ZrAsF (P213, cubic)
functional: r2SCAN+rVV10
density: 5.76 g/cm³
energy above competing phases: 341 meV/atom
cohesive energy: 5.37 eV/atom

Pt3GeSe5 (Pm)
functional: r2SCAN+rVV10
density: 9.72 g/cm³
energy above competing phases: 25 meV/atom
cohesive energy: 4.47 eV/atom
states at Fermi level: 0.11 per eV per atom

ZnGa2SiO6 (Pbcm, orthorhombic)
functional: r2SCAN
density: 5.43 g/cm³
energy above competing phases: 38 meV/atom
cohesive energy: 5.16 eV/atom

AlMo2N5 (P-1, triclinic)
functional: r2SCAN
density: 4.25 g/cm³
energy above competing phases: 86 meV/atom
cohesive energy: 5.50 eV/atom

Y2Cu2MgS5 (Cmc21)
functional: r2SCAN+rVV10
density: 3.92 g/cm³
energy above competing phases: 72 meV/atom
cohesive energy: 4.98 eV/atom

ZnMo2O5 (Cc, monoclinic)
functional: r2SCAN
density: 6.31 g/cm³
energy above competing phases: 127 meV/atom
cohesive energy: 5.26 eV/atom

CaCu4O3 (Ima2, orthorhombic)
functional: r2SCAN
density: 5.64 g/cm³
energy above competing phases: 47 meV/atom
cohesive energy: 4.43 eV/atom

Fe14O19(OH)4 (C2)
functional: r2SCAN+U+rVV10
density: 4.65 g/cm³
energy above competing phases: 52 meV/atom